First-principles data

r²SCAN+rVV10 run on BaCu6P2 (P4/mmm, no. 123) finished: average volume per atom = 15.8 Å3/atom